DFT results

Formula & Space group & Case & Functional & Remark & ΔE$_{sub}$ [eV] \\
\hline
rhombohedral LaAlO$_3$ & - & $\mathrm{Hf_{Al}}$, 1 in every 8 substituted & PET-OMat-S (machine-learned potential) & - & -0.38 \\
Ca$_2$PtPd & P4/mmm, #123 & $\mathrm{Zn_{Pd}}$, 1 in every 8 substituted & SevenNet-0 (machine-learned potential) & - & 0.60 \\
MgZn$_5$SSe$_5$ & Cm, #8 & $\mathrm{Li_{Zn}}$ (site 1 of 5), 1 in every 15 substituted & PBEsol & - & 0.24 \\
SnTe$_2$ & C2/m, #12 & $\mathrm{Sb_{Te}}$, 1 in every 16 substituted & r²SCAN+rVV10 & doubtful & 0.32 \\
Al$_2$BPAs$_2$ & P3m1, #156 & $\mathrm{Cd_{Al}}$ (next to 3 As and 1 P), 1 in every 8 substituted & MACE-MPA-0 (machine-learned potential) & - & 1.49 \\
orthorhombic Sb$_2$Se$_3$ & Pnma, #62 & $\mathrm{I_{Se}}$ (3-fold site), 1 in every 24 substituted & r²SCAN+rVV10 & doubtful: it includes the strain energy of another functional's geometry & 0.32 \\
Ga$_2$O$_3$ & R3m, #160 & $\mathrm{Si_{Ga}}$ (5-fold site), 1 in every 14 substituted & r2SCAN & doubtful & -0.77 \\
RbCuTe$_3$ & C2/c, #15 & $\mathrm{Pd_{Cu}}$, 1 in every 6 substituted & r2SCAN & - & -0.48 \\
ZrTi$_4$N$_5$ & I4/m, #87 & $\mathrm{O_{N}}$ (next to 5 Ti and 1 Zr), 1 in every 15 substituted & PBEsol & - & -1.60 \\
rock-salt TaC & Fm-3m & In substituting for Ta, 1 in 27 & HSE06 & - & 5.15 \\
gamma-MoC & - & $\mathrm{Zr_{Mo}}$, 1 in every 18 substituted & MACE-MPA-0 (machine-learned potential) & - & -0.19 \\
Pb2CoTeO6 & C2/m & Cr substituting for Co, 1 in 4 & r2SCAN & doubtful & -1.34 \\